A (100) film of CuNb2O6 (about 11 Å thick (on the ordered crystal's own axes)) was studied in HSE06 (remark: not the ground state), where its total magnetic moment per atom equals 0.1 Bohr magnetons per atom.
MgTi4S8 in R-3m was studied in vdW-DF3-opt1, where its DOS near E_F (about ±0.4 eV) equals 0.485 states/eV per atom.
MgTiTa in P4/nmm was studied in PBEsol, where its heat of formation equals 0.1 eV atom⁻¹.
Zr2Ta3Si4 in P21/c was studied in PBEsol, where its DOS near E_F (about ±0.4 eV) equals 0.349 states/eV per atom.
An indium-on-tantalum substitution in 3R-TaSe2 in R3m (25% In) was studied in HSE06+D3(BJ), where its DOS near E_F (about ±0.4 eV) equals 0.095 states/eV per atom.
Ba substituting for Sr in SrNbNO2 in P4mm (1 in 8) was studied in PBEsol, where its ΔE_sub equals 0.0 eV.
Within r²SCAN, a neutral silicon antisite on the carbon site in GeSi3C in R-3m (40-atom cell, from the pure elements) is found to have an E_f of -1.9 eV.
Within EAM (force field), TiW5Al2 in P-4m2 is found to have a V/N of 17 Å3/atom.
Within mBEEF, the neutral oxygen vacancy (next to 1 Mn and 1 Ta) in Ba4MnTaO8 in Cmmm (28-atom cell) is found to have a total magnetization of the cell of 8 μB and a highest spin magnetic moment among all atomic sites of 4.288 μB.
Within r2SCAN+rVV10, the WCr (001) surface in Imma (8.5 Å film) is found to have an E_surf of 3.8 J m⁻².
Within HSE06, a (001) surface slab of Ta4NbC5 (about 9 Å thick, with V for the outermost Ta) is found to have a theoretical energy band gap of 0.0 eV.
A silicon-on-indium substitution in Fr2LiInCl6 in Fm-3m (1 in 4) was studied in r²SCAN, where its a equals 10.40 angstrom, its average nearest-neighbor distance at the 6-coordinate dopant site equals 2.409 angstrom and its change in cell volume per atom equals -1.109 %.